Compound, Space group, System, Method, Surface energy σ [J/m2]
CaMg4Pd2, P42/mnm, "(001) surface, 11.0 Å film", r2SCAN+rVV10, 1.1
Na3Tl2Br5, C2/m, "(100) face, thickness t = 6.3 Å", PET-MAD-S 1.6 (machine-learned potential), 0.2
Pd2AsTe, P-6m2, "(11-20) face, thickness t = 4.0 Å", r2SCAN+SOC, 0.4
Mg2ZnN2, I4/mmm, "(100) face, thickness t = 6.3 Å", PBEsol, 1.6